MS2 run on SrPb₂Te₃ (strontium lead telluride) [P3̄m1] finished: conduction-band effective mass = 0.19 mₑ
PET-OMat-S (machine-learned potential) run on intermetallic Mn₃Fe₃PtCo [P4mm] finished: VRH shear modulus G = 76.95 GPa, VRH-averaged elastic modulus E = 183.1 GPa, C11 = 144.2 GPa, C12 = 67.52 GPa, C13 = 74.17 GPa, C33 = 169.5 GPa
MS-B86bl run on Ba2CoPO6 [Fm-3m] finished: E_f = -1.89 eV/atom
PBEsol run on GeSi₁₃ [Cm], 1.5 GPa finished: harmonic mean of the directional hole effective masses = 0.213 mₑ